Simulation summary

DFT (r2SCAN) predicts that Y$_2$RuZn$_2$ (space group Immm) has a product of resistivity and electron mean free path along the least favourable axis of 20.5 ×10⁻¹⁶ Ω m².
DFT (r2SCAN) gives ordered LaNi$_2$As$_{0.5}$P$_{1.5}$ (space group P-4m2) a product of resistivity and electron mean free path along the least favourable axis of 40.6 ×10⁻¹⁶ Ω m².
DFT (r2SCAN) gives La$_3$B$_2$N$_4$ (space group Immm) a product of resistivity and electron mean free path along the least favourable axis of 76.9 ×10⁻¹⁶ Ω m².
DFT (r2SCAN) predicts that Mg$_7$Ag$_5$In (space group Imm2) has a product of resistivity and electron mean free path along the least favourable axis of 24.3 ×10⁻¹⁶ Ω m².
DFT (r2SCAN) predicts that Cu$_3$Ga$_2$ (space group C2/m) has a product of resistivity and electron mean free path along the least favourable axis of 9.94 ×10⁻¹⁶ Ω m².
DFT (r2SCAN) gives Ti$_2$Au$_3$Zn$_3$ (space group R3m) a product of resistivity and electron mean free path along the least favourable axis of 24.4 ×10⁻¹⁶ Ω m².
DFT (r2SCAN) predicts that Ti$_2$CoNi (space group P4/mmm) has a product of resistivity and electron mean free path along the least favourable axis of 15.7 ×10⁻¹⁶ Ω m².
DFT (r2SCAN) predicts that Mg$_3$Pd$_5$Ag (space group P6$_3$/mcm) has a product of resistivity and electron mean free path along the least favourable axis of 13.4 ×10⁻¹⁶ Ω m².
DFT (r2SCAN) predicts that MgPtAu (space group Cm) has a product of resistivity and electron mean free path along the least favourable axis of 19.1 ×10⁻¹⁶ Ω m².
DFT (r2SCAN) predicts that ZrCo$_6$Ge$_6$ (space group Immm) has a product of resistivity and electron mean free path along the least favourable axis of 48.2 ×10⁻¹⁶ Ω m².
DFT (r2SCAN) gives CoPd$_3$ (space group R-3m) a product of resistivity and electron mean free path along the least favourable axis of 14.1 ×10⁻¹⁶ Ω m² and a transport spin polarisation of 13 %.
DFT (r2SCAN) predicts that Nb2V3P2 (space group C2/m) has a product of resistivity and electron mean free path along the least favourable axis of 15.2 ×10⁻¹⁶ Ω m².
DFT (r2SCAN) gives La$_3$Pd$_2$Ag$_9$ (space group Immm) a product of resistivity and electron mean free path along the least favourable axis of 38.2 ×10⁻¹⁶ Ω m².
DFT (r2SCAN) predicts that V$_3$CrFe$_2$ (space group Cmmm) has a product of resistivity and electron mean free path along the least favourable axis of 13.3 ×10⁻¹⁶ Ω m² and a transport spin polarisation of 17 %.
DFT (r2SCAN) predicts that ScFeNiSi$_2$ (space group I-4m2) has a product of resistivity and electron mean free path along the least favourable axis of 16.4 ×10⁻¹⁶ Ω m².
DFT (r2SCAN) gives Zr4Co3Al16 (space group P4/mmm) a product of resistivity and electron mean free path along the least favourable axis of 39.9 ×10⁻¹⁶ Ω m².
DFT (r2SCAN) predicts that MgCu2As2 (space group I4/mmm) has a product of resistivity and electron mean free path along the least favourable axis of 17.0 ×10⁻¹⁶ Ω m².
DFT (r2SCAN) gives Eu$_3$Pt$_7$B$_2$ (space group R-3m) a product of resistivity and electron mean free path along the least favourable axis of 45.4 ×10⁻¹⁶ Ω m² and a transport spin polarisation of -56 %.
r2SCAN+rVV10 gives Ag2SbTe2Se (space group Cmc21) a product of resistivity and electron mean free path along the least favourable axis of 42.6 ×10⁻¹⁶ Ω m².
DFT (r2SCAN) predicts that Li3PmBi2 (space group P-3m1) has a product of resistivity and electron mean free path along the least favourable axis of 745 ×10⁻¹⁶ Ω m².
DFT (r2SCAN) gives NdFe4Al8 intermetallic (space group I4/mmm, #139) a product of resistivity and electron mean free path along the least favourable axis of 23.6 ×10⁻¹⁶ Ω m² and a transport spin polarisation of 22 %.
DFT (r2SCAN) predicts that Sc$_3$Co$_8$Cu (space group R3m) has a product of resistivity and electron mean free path along the least favourable axis of 18.1 ×10⁻¹⁶ Ω m² and a transport spin polarisation of 50 %.
DFT (r2SCAN) predicts that La$_2$Cu$_2$Si (space group C2/m) has a product of resistivity and electron mean free path along the least favourable axis of 38.6 ×10⁻¹⁶ Ω m² and a transport spin polarisation of 2 %.
DFT (r2SCAN) predicts that Pd$_{15}$PtBi$_4$ (space group P4/mmm) has a product of resistivity and electron mean free path along the least favourable axis of 57.1 ×10⁻¹⁶ Ω m².
DFT (r2SCAN) gives La$_2$CuGa$_{10}$ (space group I4/mmm) a product of resistivity and electron mean free path along the least favourable axis of 87.9 ×10⁻¹⁶ Ω m².
DFT (r2SCAN) gives VIr4Ga3 (space group I4/mmm) a product of resistivity and electron mean free path along the least favourable axis of 48.1 ×10⁻¹⁶ Ω m² and a transport spin polarisation of -18 %.
DFT (r2SCAN) predicts that Zr$_4$SnC$_2$Bi (space group P-6m2) has a product of resistivity and electron mean free path along the least favourable axis of 49.3 ×10⁻¹⁶ Ω m².
DFT (r2SCAN) gives LaNiIrSnP (space group P4/nmm) a product of resistivity and electron mean free path along the least favourable axis of 25.8 ×10⁻¹⁶ Ω m².
DFT (r2SCAN) predicts that Mo$_2$C (space group P-31m) has a product of resistivity and electron mean free path along the least favourable axis of 10.0 ×10⁻¹⁶ Ω m².
r2SCAN+rVV10 predicts that NiMnSe$_2$ (space group P4/mmm) has a product of resistivity and electron mean free path along the least favourable axis of 108 ×10⁻¹⁶ Ω m².
DFT (r2SCAN) gives GaHfSe (space group P4/nmm) a product of resistivity and electron mean free path along the least favourable axis of 83.7 ×10⁻¹⁶ Ω m².
DFT (r2SCAN) gives Sr$_2$Pd$_4$In$_3$Bi (space group P-4m2) a product of resistivity and electron mean free path along the least favourable axis of 48.6 ×10⁻¹⁶ Ω m².